DFT results

Compound  Space group  System  Functional  Remark  Result
Ba$_2$BiSbO$_6$  C2/m  +3% strain applied along the [100] axis  r2SCAN  -  calculated smallest direct gap 3.237 eV
MgPbSn$_2$Te$_4$  P2/m  +1.5% (001) biaxial strain  r2SCAN  without LO-TO splitting  highest zone-center phonon frequency 157 cm⁻¹
Pt$_2$PdB  Imma  -  rev-vdW-DF2  doubtful: it includes the strain energy of another functional's geometry  formation energy -0.17 eV per atom
CaYSb  P4/nmm  -  PET-OMat-S (machine-learned potential)  -  bulk modulus 44 GPa
Cs$_4$Mg$_2$Cd$_2$AsP$_3$  Fmm2  -  HSE06  -  formation energy -0.58 eV per atom
MoTi$_3$Si$_4$  Pmm2  -  PET-OMat-S (machine-learned potential)  -  lowest optical phonon at the zone centre (negative if imaginary) 119.4 cm⁻¹
InGa2AlP4  P-42m  +0.5% biaxial strain in the (001) plane  GFN1-xTB (tight binding)  -  volume 23.0 Å³ per atom
LuScTa$_2$O$_8$  I$\bar{4}$m2  -  PBEsol  -  mean electron effective mass 1.17 electron masses